{"compound": "tantalum digermanide", "space_group": "P3_212", "system": "lithium on the germanium site, 1 in every 18 substituted", "method": "DFT-r2SCAN", "energy of substitution [eV]": -0.14}
{"compound": "molybdenum diphosphide", "space_group": "Cmc2_1", "system": "vanadium on the molybdenum site, 1 in every 12 substituted", "method": "PET-OMat-S (machine-learned potential)", "energy of substitution [eV]": -0.25}